Simulation summary

Within HSE06 with independent particles, at 589 nm, orthorhombic Ca<sub>2</sub>FeAlO<sub>5</sub> [Ima2, #46] (wavelength: 589) is found to have a refractive index at 589 nm, if that lies below the direct gap, on HSE06's bands of 1.90 and a birefringence at 589 nm, if that lies below the direct gap, on HSE06's bands of 0.103.
Within HSE06 with independent particles, at 589 nm, trigonal ZrVCl<sub>6</sub> [P-31m, #162] (wavelength: 589) is found to have a refractive index at 589 nm, if that lies below the direct gap, on HSE06's bands of 2.00 and a birefringence at 589 nm, if that lies below the direct gap, on HSE06's bands of 0.443.